Simulation summary

NbZrGe2O8 (space group P-42m); LDA; DOS near E_F (about ±0.4 eV): 0.155 states/eV per atom
Hf3Ti2Se9Te (space group #156), uniaxial strain ∥ [11-20]: -4.5%, transverse dimensions constant; OFR2 (remark: doubtful: the average over energy may be far from the value at the Fermi level itself, and can even change the other way); DOS near E_F (about ±0.4 eV): 0.235 states/eV per atom
Ta2W3TiC6 (space group P4mm); rSCAN; DOS near E_F (about ±0.4 eV): 0.383 states/eV per atom
Ti7Si4 (space group R-3m); PBEsol; DOS near E_F (about ±0.4 eV): 0.964 states/eV per atom
MoIr (space group Pmma), on the lattice of NbIr; PBEsol; DOS near E_F (about ±0.4 eV): 0.722 states/eV per atom
Sc6AlN7 (space group I4/mmm), at 1.5 GPa; PBEsol; DOS near E_F (about ±0.4 eV): 0.035 states/eV per atom
WCr2PtP (space group #123); HSE06; DOS near E_F (about ±0.4 eV): 0.599 states/eV per atom; spin polarization near E_F: -1.89 %; largest single-site spin moment (m_max): 3.280 μB
Zr4NO (space group #109); TPSS (remark: doubtful: the average over energy may be far from the value at the Fermi level itself, and can even change the other way); DOS near E_F (about ±0.4 eV): 0.498 states/eV per atom